- Ag_i in amorphous SiO<sub>2</sub>, Fermi level at mid-gap: r2SCAN+rVV10 on r2SCAN geometries (remark: not checked against measurements; a learned potential made the glass) charge state with the lowest formation energy 1 e
- Fe_i in amorphous SiO<sub>2</sub>, Fermi level at mid-gap: DFT (r2SCAN) (remark: not checked against measurements; a learned potential made the glass) charge state with the lowest formation energy 1 e
- an extra Na atom in amorphous Ga2O3, Fermi level at mid-gap: r2SCAN+rVV10 on r2SCAN geometries (remark: not checked against measurements; a learned potential made the glass) charge state with the lowest formation energy 1 e
- C1 Si1 (P6<sub>3</sub>mc), interstitial H at the Si core of the basal 30° Shockley partial, 4H polytype, Burgers vector 1/3⟨1-100⟩, line along ⟨11-20⟩, glide plane (0001), core structure: glide set, with its core atoms paired along the line, one defect per 12.3 Å of line: HSE06 on r2SCAN geometries (remark: not checked against measurements) ground-state charge of the core-segregated defect with E<sub>F</sub> at the middle of the band gap 1 e, equilibrium charge state q in the bulk for E<sub>F</sub> = E<sub>VBM</sub> + E<sub>g</sub>/2 1 e, charge transition level ε(+1/-1) at the dislocation core, relative to the bulk VBM 2.34 eV, charge transition level ε(+1/-1) in the bulk, relative to the VBM 1.77 eV